Computed values

* monoclinic Cs2O10ScTa3 (Cm, monoclinic): r2SCAN bulk modulus 74 GPa
* monoclinic MgS3ScTl (P2/m, monoclinic): r2SCAN+rVV10 bulk modulus 64 GPa
* hexagonal B4Cd5Mg3 (P-6m2, hexagonal): r2SCAN bulk modulus 85 GPa
* orthorhombic AgBiPo2 (Pnma, orthorhombic): r2SCAN+rVV10 bulk modulus 49 GPa
* cubic Cs2F6RhTl (Fm-3m, cubic): r2SCAN bulk modulus 41 GPa
* V2NiC2 (I4/mmm): r2SCAN bulk modulus 258 GPa
* monoclinic K3O10Sc3Zr2 (Cm, monoclinic): r2SCAN+rVV10 bulk modulus 82 GPa
* orthorhombic CoHO2 (Pnma, orthorhombic), NSP calculation: r2SCAN+U bulk modulus 168 GPa
* cubic CsNaRbSb (F-43m, cubic): r2SCAN+rVV10 bulk modulus 17 GPa
* Cs2AgBiF6 (Fm-3m): r2SCAN bulk modulus 43 GPa
* orthorhombic CmF4 (Imma, orthorhombic): r2SCAN bulk modulus 42 GPa
* orthorhombic AuGaGd (Imm2, orthorhombic): r2SCAN bulk modulus 95 GPa
* α-O5V2 (Pmmn, orthorhombic): r2SCAN+rVV10 bulk modulus 79 GPa [measured: bulk modulus = 50 GPa]
* tetragonal AlGa2Ru3 (P4/mmm, tetragonal): r2SCAN bulk modulus 227 GPa
* hexagonal B6Gd2Sc (P6/mmm, hexagonal): PBE bulk modulus 162 GPa
* KYTe2 (R-3m): r2SCAN bulk modulus 30 GPa
* hexagonal TaTi2 (P6/mmm, hexagonal): r2SCAN bulk modulus 137 GPa
* SrRh2As2 (I4/mmm): r2SCAN bulk modulus 85 GPa
* monoclinic GeTe3Tl2 (P2_1/c, monoclinic): r2SCAN+rVV10 bulk modulus 23 GPa
* monoclinic Ba2LaO6U (P2_1/c, monoclinic): r2SCAN bulk modulus 116 GPa
* tetragonal CrO6SiTa (P4_2nm, tetragonal): r2SCAN+U bulk modulus 259 GPa
* tetragonal FeNa2P (P4/nmm, tetragonal): r2SCAN bulk modulus 23 GPa
* tetragonal GeSnTe2Zr2 (P4/nmm, tetragonal): r2SCAN bulk modulus 91 GPa
* tetragonal GeLi2O4Pd (P4/nmm, tetragonal), NSP calculation: r2SCAN bulk modulus 86 GPa